Simulation summary

Formula, Symmetry, Functional, Result, measured
Mg4Nb2O9, P-3c1, r²SCAN, band gap's slope at 300 K (by vibrations at a fixed lattice) -0.72 meV/K; band gap's zero point shift (by vibrations at a fixed lattice) -660 meV; band gap's shift at 300 K (by vibrations at a fixed lattice) -755 meV, -
monoclinic GaAlO₃, -, r²SCAN, band gap's slope at 300 K -0.69 meV/K; band gap's zero point shift -648 meV; band gap's shift at 300 K -745 meV; band gap's change from 0 to 300 K -97 meV; mean electronic permittivity 3.30, -
Al₂CO, "R-3m, #166", r²SCAN, band gap's slope at 300 K (by thermal expansion) -0.05 meV/K; band gap's zero point shift (by thermal expansion) -39 meV; band gap's shift at 300 K (by thermal expansion) -45 meV, -
Ga₄Sb₃As, "I-42m, #121", r²SCAN, band gap's slope at 300 K (by vibrations at a fixed lattice) -0.19 meV/K; band gap's zero point shift (by vibrations at a fixed lattice) -21 meV; band gap's shift at 300 K (by vibrations at a fixed lattice) -66 meV, -
ZnSnSbP, Cc, r²SCAN, band gap's slope at 300 K (by vibrations at a fixed lattice) -0.21 meV/K; band gap's zero point shift (by vibrations at a fixed lattice) -28 meV; band gap's shift at 300 K (by vibrations at a fixed lattice) -75 meV, -
CdZn₃Se₄, "P-43m, #215", r²SCAN, band gap's slope at 300 K -0.37 meV/K; band gap's zero point shift -72 meV; band gap's shift at 300 K -150 meV; band gap's change from 0 to 300 K -78 meV; mean electronic permittivity 6.50, -
La₃CuSnSe₇, "P6₃, #173", r²SCAN, band gap's slope at 300 K (by vibrations at a fixed lattice) -0.70 meV/K; band gap's zero point shift (by vibrations at a fixed lattice) -112 meV; band gap's shift at 300 K (by vibrations at a fixed lattice) -262 meV, -
Ga3AlO6, P-1, r²SCAN, band gap's slope at 300 K (by vibrations at a fixed lattice) -0.62 meV/K; band gap's zero point shift (by vibrations at a fixed lattice) -517 meV; band gap's shift at 300 K (by vibrations at a fixed lattice) -611 meV, -
Al₂SbAs, "I-42d, #122", r²SCAN, band gap's slope at 300 K (by vibrations at a fixed lattice) -0.37 meV/K; band gap's zero point shift (by vibrations at a fixed lattice) -64 meV; band gap's shift at 300 K (by vibrations at a fixed lattice) -139 meV, -
Co3InSnS2, R-3m, r²SCAN, band gap's slope at 300 K (by thermal expansion) 0.05 meV/K; band gap's zero point shift (by thermal expansion) 6 meV; band gap's shift at 300 K (by thermal expansion) 17 meV, -
AgCd2GaSe2S2, Cm, r²SCAN, band gap's slope at 300 K -0.23 meV/K; band gap's zero point shift -71 meV; band gap's shift at 300 K -112 meV; band gap's change from 0 to 300 K -41 meV; mean electronic permittivity 6.90, -
Ba3SbP, P21/c, r²SCAN, band gap's slope at 300 K (by thermal expansion) 0.11 meV/K; band gap's zero point shift (by thermal expansion) 6 meV; band gap's shift at 300 K (by thermal expansion) 35 meV, -
MgHg₂CdS₄, "I-42m, #121", r²SCAN, band gap's slope at 300 K -0.22 meV/K; band gap's zero point shift -98 meV; band gap's shift at 300 K -129 meV; band gap's change from 0 to 300 K -31 meV; mean electronic permittivity 6.20, -
MgCdSe2, P-4m2, r²SCAN, band gap's slope at 300 K (by vibrations at a fixed lattice) -0.57 meV/K; band gap's zero point shift (by vibrations at a fixed lattice) -89 meV; band gap's shift at 300 K (by vibrations at a fixed lattice) -217 meV, -
gamma-MnP₄, -, r²SCAN, band gap's slope at 300 K (by thermal expansion) -0.01 meV/K; band gap's zero point shift (by thermal expansion) -3 meV; band gap's shift at 300 K (by thermal expansion) -4 meV, -
MgGaAlTe₃Se, "P1, #1", r²SCAN, band gap's slope at 300 K -0.60 meV/K; band gap's zero point shift -86 meV; band gap's shift at 300 K -220 meV; band gap's change from 0 to 300 K -134 meV; mean electronic permittivity 6.70, -
GaAl₃N₄, "Cm, #8", r²SCAN, band gap's slope at 300 K -0.47 meV/K; band gap's zero point shift -395 meV; band gap's shift at 300 K -465 meV; band gap's change from 0 to 300 K -70 meV; mean electronic permittivity 4.50, -
CdTe, P6422, r²SCAN, band gap's slope at 300 K (by vibrations at a fixed lattice) -0.09 meV/K; band gap's zero point shift (by vibrations at a fixed lattice) -30 meV; band gap's shift at 300 K (by vibrations at a fixed lattice) -50 meV, -
corundum (Al₂O₃), -, r²SCAN, band gap's slope at 300 K -0.78 meV/K; band gap's zero point shift -838 meV; band gap's shift at 300 K -933 meV; band gap's change from 0 to 300 K -95 meV; mean electronic permittivity 3.10, "electronic permittivity = 3.1 (single crystal, 300 K)"
Ba₂PdHfO₆, "Fm-3m, #225", r²SCAN, band gap's slope at 300 K (by vibrations at a fixed lattice) -0.43 meV/K; band gap's zero point shift (by vibrations at a fixed lattice) -376 meV; band gap's shift at 300 K (by vibrations at a fixed lattice) -442 meV, -
anti-bixbyite Mg₃N₂, -, r²SCAN, band gap's slope at 300 K (by vibrations at a fixed lattice) -0.35 meV/K; band gap's zero point shift (by vibrations at a fixed lattice) -282 meV; band gap's shift at 300 K (by vibrations at a fixed lattice) -332 meV, -
rock-salt PbSe, Fm-3m, r²SCAN, band gap's slope at 300 K (by vibrations at a fixed lattice) 0.02 meV/K; band gap's zero point shift (by vibrations at a fixed lattice) -20 meV; band gap's shift at 300 K (by vibrations at a fixed lattice) -12 meV, -
tetragonal LaVO4, I41/amd, r²SCAN, band gap's slope at 300 K (by vibrations at a fixed lattice) -0.58 meV/K; band gap's zero point shift (by vibrations at a fixed lattice) -434 meV; band gap's shift at 300 K (by vibrations at a fixed lattice) -533 meV, -
Sr₃YIrO₆, "R-3c, #167", r²SCAN, band gap's slope at 300 K (by thermal expansion) -0.06 meV/K; band gap's zero point shift (by thermal expansion) -12 meV; band gap's shift at 300 K (by thermal expansion) -24 meV, -